{"compound": "Si(100)-(2×1) fully covered by NH2–Si–Si–H dimers, all oriented the same way within the row", "system": "etch step (*Si)2(*SiH)Si(NH2) + HCl(g) → (*Si)2(*SiH)SiCl + NH3(g) (HCl replacing NH2), simulation box with 1.18 nm² in-plane area", "method": "RPBE//r²SCAN+rVV10", "remark": "r2SCAN+rVV10 missed its lab check on barriers; a higher saddle may lie on the way; a proton is already shared or passed in the adsorbed state; the saddle covers only a later part of the step", "activation barrier (from the adsorbed state) [eV]": 0.41}
{"compound": "bare (-111) surface of monoclinic ZrO2", "system": "reaction TiCl3* → TiCl2* + Cl* (further dissociation; following TiCl4 → TiCl3* + Cl*; the grafted Ti is bonded to two O of the surface), slab model with a 1.33 nm² lateral cell", "method": "HSE06-D3(BJ)//r²SCAN+rVV10", "remark": "not checked against measurements", "activation barrier [eV]": 0.07, "reverse barrier [eV]": 0.22}